Crystal, Space group, Functional, Remark, Formation enthalpy [eV/atom]
Sc10CoRu, P-1, r²SCAN, doubtful: it includes the strain energy of another functional's geometry, -0.2
Nb3C2, Cmcm, DFT-LDA, doubtful: it includes the strain energy of another functional's geometry, -0.5